| Compound | System | Functional | Remark | Trap level Et(+3/+1) referenced to EV of orthorhombic Hf0.5Zr0.5O2 [eV] |
|---|---|---|---|---|
| H-decorated V_O near the interface between the (100) face of orthorhombic Hf0.5Zr0.5O2 and amorphous SiO2 | d = 1.8 Å from interface 1, in the o-Hf0.5Zr0.5O2 region | TASK | one site in one model; the passivant doesn't stay bonded at the defect; a nearby site is lower; a lower state of another sort isn't counted; includes a wider rearrangement of the stack; its depth differs with its charge; the same calculation in HSE06 missed its lab check | 2.77 |